HSE06 on r2SCAN geometries predicts that a Ga atom (bonded to 4 O; to 5 O without the defect; 2.21 Å from the defect) at an O vacancy (charge +2; the missing O was bonded to 1 In, 2 Ga and 1 Zn; nearest metals Ga at 2.1 Å, Ga at 2.2 Å, In at 2.5 Å, Zn at 2.8 Å and Ga at 3.7 Å) in amorphous InGaZnO4 with a low mass density of 5.53 g cm⁻³ (remark: such values missed their lab check; a learned potential made the glass; the sign means little, as η is near 1) has a quadrupole coupling C_Q of ⁷¹Ga of 14.8 MHz.